According to PBEsol ΔSCF on HSE06 geometries, an O atom (bonded to 2 Si at 1.62 to 1.64 Å with an angle of 144°; 3.5 Å from the defect's centre; 2.8 Å into the Si from the interface) at a regular Si-Si bond with added H (charge 0; spin moment 1 μB; 1.8 Å into the Si from the interface) in a stack of SiO2 on Si(001) (model 2) (remark: atoms' shifts narrowly missed their lab check; one small model of the interface; atoms move off their sites; the passivant doesn't stay bonded at the defect; the named bond stays whole, and another breaks; includes this model's interface dipole) has an initial-state component of the O 1s binding-energy shift, referenced to the average peak position inside the pristine a-SiO$_2$ of -0.12 eV and a final-state contribution to the O 1s core-level shift relative to the mean line inside defect-free amorphous SiO$_2$ of -1.46 eV.

At the transition-state theory on rev-vdW-DF2//r2SCAN+rVV10 level, the reaction [C2H3O2]* + HfCl4 → Cl* + [C2H3O2]HfCl3* at a full inhibitor layer of acetic acid (bound by AcOH + OH* → C2H3O2* + H2O; 5.7 per nm²), less one molecule per cell, on wurtzite CoO(0001) with 5.7 bridging OH per nm² (a model of cobalt's native oxide) (1.40 nm² cell, gas at 10 Pa) (remark: not checked against measurements; from a constrained structure, not a true saddle; the constraint may raise the top; this method nearly closes the oxide's gap; with estimated vibrations) shows a log10 k$_{fwd}$ (k$_{fwd}$ in s⁻¹, adsorbed reactant) at 250 °C of -5.7.

At the RPBE ΔSCF on r2SCAN+rVV10 geometries level, a Br atom (bonded to Hf, and to 3 Ru of the surface; one of 2 alike) of intact adsorbed HfBr4 on uncovered (0001) face of ruthenium (coverage 0.99 per nm²) (remark: its lab check passed, but had no case like this) shows a Br 3d5/2 core-level binding energy relative to E$_F$ (calibrated against one experimental peak) of 69.75 eV.

According to r2SCAN, an O vacancy near the a-Al$_2$O$_3$/ZnO(11$\bar{2}$0) interface (2.1 Å into the amorphous Al2O3 from interface 1, total charge +1, reaction: H in the O vacancy → the vacancy + H on a nearby anion) (remark: one path at one site in one model; only H's modes are counted; not checked against measurements) has a zero-point energy correction to the forward activation energy, with hydrogen of -0.074 eV, a zero-point correction to the forward migration or reaction barrier for ²H of -0.052 eV, a zero-point energy correction to the reverse barrier for hydrogen of -0.171 eV, a zero-point contribution to the barrier of the back reaction with deuterium of -0.121 eV, a ZPE(final state) − ZPE(initial state), H isotope of 0.097 eV and a ZPE correction to the reaction energy (D) of 0.069 eV.

According to PBEsol, polar o-HfO$_2$ with 3.12% of the cations replaced by Ca and 1.56% of the O sites left vacant as compensation ((001) film at +1% biaxial strain, one quasi-random Hf31CaO63 cell, uniform polarization reversal with oxygen crossing the cation planes, through Pbcm) (remark: not checked against measurements) has a ferroelectric switching barrier of 168.7 meV per formula unit, an energy of the polarization-reversed state with respect to the starting state, for a fixed dopant arrangement of -0.1 meV per formula unit and a spontaneous polarization P$_s$ (half the switched charge along c) of 67.1 μC/cm2.

According to r2SCAN-D4/SMD//B3LYP-D4 with no outer waters and a literature proton hydration energy, the aqueous half-reaction [SnCl(H2O)5]³⁺ + 2 e⁻ ⇌ [SnCl(H2O)3]⁺ + 2 H2O (remark: the same calculation in ωB97M-V/SMD missed its lab check; the method's mean absolute error on like measurements is 0.26 V) has a standard redox potential (vs. SHE) of 1.06 V.

At the harmonic transition-state theory on rev-vdW-DF2 level, the reaction Al(CH2CHCH2)(N(CH3)2)2* → Al(N(CH3)2)2* + CH2CHCH2* on Al/Co-terminated CoAl(110) (remark: this method missed its lab check on barriers; the program warned about an electronic state) shows a lg(k$_{fwd}$/s⁻¹) at 200 °C of 8.7, a lg(k$_{fwd}$/s⁻¹) at 300 °C of 9.6 and a lg(k$_{fwd}$/s⁻¹) at 400 °C of 10.3.

According to PBE0-D3(BJ)//ωB97X-D3(BJ), gaseous Nb(NtBu)Cl3 (name: (tert-butylimido)trichloroniobium) (remark: not checked against measurements) has a VIE of 9.65 eV, an adiabatic IE of 9.14 eV, an electron affinity at the fixed neutral geometry of 1.07 eV, an AEA of 1.60 eV and an E(neutral) − E(anion) at the anion's equilibrium geometry of 2.10 eV.

At the RPBE//PBE0-D3(BJ) level, the gas-phase reaction CH3C(CH2)OH → CH3CCH + H2O (remark: the same calculation in ωB97M-V missed its lab check on main-group barriers) shows an activation enthalpy at 298 K (one step) of 304.7 kJ/mol.

At the ωB97X-D3(BJ) level, gaseous TeMe(NHMe)⁻ (doublet, anion of: methyl(methylamido)tellurium) (remark: the ion is at best metastable) shows a zero-point energy of 2.388 eV.

According to ωB97X-D3(BJ), gaseous CH2FCHF2⁺ (doublet, cation of: 1,1,2-trifluoroethane) has a zero-point energy of 1.389 eV, a lowest normal-mode frequency (harmonic) of 91 1/cm and an ω$_{max}$ (harmonic) of 3222 1/cm.

At the r2SCAN+rVV10 level, the reaction Si2H6(g) → SiH3* + SiH3* (dissociative adsorption; SiH3 goes to the P atom and SiH3 to the In atom) at the two atoms of one dimer (bare In and bare P) on clean mixed-dimer InP(001)-(2×4) surface (2.77 nm² cell) shows a zero-point vibrational energy (ZPVE) correction to the barrier height, measured from the adsorbed state of -0.06 eV, a zero-point vibrational energy (ZPVE) correction to the TS energy, relative to the separated reactants of -0.03 eV, a ΔZPE_ads before reaction of 0.03 eV and a ZPE(product) − ZPE(separated reactants) of -0.02 eV.